Calculated properties

Calculations on ScYAl$_{2}$N$_{4}$ (space group P2/m) with DFT-PBEsol yield a minimum optical phonon frequency ω$_{min}$ at the Γ point (imaginary modes negative) of 120.9 1/cm. Calculations on Nb2O5 (space group Fdd2) with DFT-r2SCAN (remark: doubtful: it relaxed to a cell whose proportions differ from the given one's by over 8%) yield a minimum optical phonon frequency ω$_{min}$ at the Γ point (imaginary modes negative) of -28.49 1/cm, an average ε$_{∞}$ of 2.756 and a zero-frequency electronic refractive index (directional average) of 1.660. In the lab, Nb2O5 (B, C2/c) shows a refractive index of 2.64 (at 632.8 nm). Calculations on In$_{3}$Ga$_{2}$N$_{4}$As (space group R3m) with DFT-r2SCAN yield a minimum optical phonon frequency ω$_{min}$ at the Γ point (imaginary modes negative) of 44.83 1/cm. Calculations on CrNi$_{2}$ (space group Immm) (lattice parameters set to MoNi$_{2}$ values) with DFT-HSE06 yield a minimum optical phonon frequency ω$_{min}$ at the Γ point (imaginary modes negative) of 140.1 1/cm. With DFT-r2SCAN, we obtain for Ca$_{3}$AlGa$_{2}$Si$_{2}$NbO$_{14}$ (space group C2) ([100] axis strained uniaxially by +0.5%) a minimum optical phonon frequency ω$_{min}$ at the Γ point (imaginary modes negative) of 58.55 1/cm, an average ε$_{∞}$ of 3.286 and a zero-frequency electronic refractive index (directional average) of 1.813. Calculations on BaMgTiSe$_{4}$ (space group P4/nbm) with DFT-PBEsol yield a minimum optical phonon frequency ω$_{min}$ at the Γ point (imaginary modes negative) of 28.76 1/cm, an average ε$_{∞}$ of 5.487, a zero-frequency electronic refractive index (directional average) of 2.342 and a birefringence n$_{∥}$ − n$_{⊥}$ relative to the optic axis of -0.070. Calculations on KPF$_{6}$ (space group R$\bar{3}$) with DFT-r2SCAN yield a minimum optical phonon frequency ω$_{min}$ at the Γ point (imaginary modes negative) of 55.31 1/cm, an average ε$_{∞}$ of 1.876, a zero-frequency electronic refractive index (directional average) of 1.370 and a birefringence n$_{∥}$ − n$_{⊥}$ relative to the optic axis of 0.011. Calculations on epsilon-Au$_{3}$In (at 9 GPa) with DFT-HSE06 yield a minimum optical phonon frequency ω$_{min}$ at the Γ point (imaginary modes negative) of 51.02 1/cm.